Computed values

r²SCAN run on tetragonal Cs2F2H4KY (I4/mmm, no. 139), (112) slab finished: γ_surf = 0.29 J/m2
r²SCAN run on cubic Cs2H6RbY (Fm-3m, no. 225), (111) slab (remark: perhaps lowered by a distortion) finished: γ_surf = 0.25 J/m2